Simulation summary

monoclinic Ge<sub>4</sub>Si<sub>3</sub>C (space group Pm)
functional: rev-vdW-DF2
atomic volume: 19 Å³/atom

orthorhombic TiVO<sub>4</sub> (space group Cmmm), uniaxially strained by +0.5% along [001]
functional: PET-OMat-S (machine-learned potential)
atomic volume: 11 Å³/atom